Simulation summary

Sr2Rh4ZnGe3 in P-4m2 was studied in r2SCAN meta-GGA, where its reflectance (λ = 450 nm) equals 53 %, its reflectance (λ = 550 nm) equals 54 %, its reflectance (λ = 633 nm) equals 57 % and its reflectance (λ = 650 nm) equals 57 %.

CaSc5Bi6 in C2/m was studied in r2SCAN+rVV10, where its reflectance (λ = 450 nm) equals 46 %, its reflectance (λ = 550 nm) equals 45 %, its reflectance (λ = 633 nm) equals 44 % and its reflectance (λ = 650 nm) equals 44 %.

Within r2SCAN meta-GGA, Ca2Ni4ZnSb3 in P-4m2 is found to have a reflectance (λ = 450 nm) of 38 %, a reflectance (λ = 550 nm) of 50 %, a reflectance (λ = 633 nm) of 54 % and a reflectance (λ = 650 nm) of 54 %.

In5Te6 in C2/m was studied in r2SCAN+rVV10, where its reflectance (λ = 450 nm) equals 53 %, its reflectance (λ = 550 nm) equals 44 %, its reflectance (λ = 633 nm) equals 36 % and its reflectance (λ = 650 nm) equals 34 %.

Within r2SCAN meta-GGA, CaMg2Cu2Sn2 in R-3m is found to have a reflectance (λ = 450 nm) of 55 %, a reflectance (λ = 550 nm) of 47 %, a reflectance (λ = 633 nm) of 50 % and a reflectance (λ = 650 nm) of 49 %.

Within r2SCAN meta-GGA, Au4In3Sn in Pmm2 is found to have a reflectance (λ = 450 nm) of 79 %, a reflectance (λ = 550 nm) of 80 %, a reflectance (λ = 633 nm) of 80 % and a reflectance (λ = 650 nm) of 80 %.

Ag2PtIn in P4/mmm was studied in r2SCAN meta-GGA, where its reflectance (λ = 450 nm) equals 49 %, its reflectance (λ = 550 nm) equals 54 %, its reflectance (λ = 633 nm) equals 61 % and its reflectance (λ = 650 nm) equals 64 %.

Within r2SCAN meta-GGA, Sc4SiPSe2 in P2/m is found to have a reflectance (λ = 450 nm) of 34 %, a reflectance (λ = 550 nm) of 38 %, a reflectance (λ = 633 nm) of 41 % and a reflectance (λ = 650 nm) of 41 %.

Sr3Pt4Ge4 in Immm was studied in r2SCAN meta-GGA, where its reflectance (λ = 450 nm) equals 47 %, its reflectance (λ = 550 nm) equals 52 %, its reflectance (λ = 633 nm) equals 52 % and its reflectance (λ = 650 nm) equals 53 %.

MgIn8 in I4/mmm was studied in r2SCAN meta-GGA, where its reflectance (λ = 450 nm) equals 91 %, its reflectance (λ = 550 nm) equals 91 %, its reflectance (λ = 633 nm) equals 90 % and its reflectance (λ = 650 nm) equals 90 %.

Within r2SCAN meta-GGA, La2Rh3IrGa4 in P-4m2 is found to have a reflectance (λ = 450 nm) of 55 %, a reflectance (λ = 550 nm) of 57 %, a reflectance (λ = 633 nm) of 52 % and a reflectance (λ = 650 nm) of 53 %.

Sc7Pd2TeSe in Imm2 was studied in r2SCAN meta-GGA, where its reflectance (λ = 450 nm) equals 35 %, its reflectance (λ = 550 nm) equals 40 %, its reflectance (λ = 633 nm) equals 47 % and its reflectance (λ = 650 nm) equals 49 %.